DFT results

| compound | symmetry | method | cell volume per atom [A^3/atom] |
|---|---|---|---|
| tetragonal Y3Ir2Pd | P4/mmm, #123 | r²SCAN | 20.4 |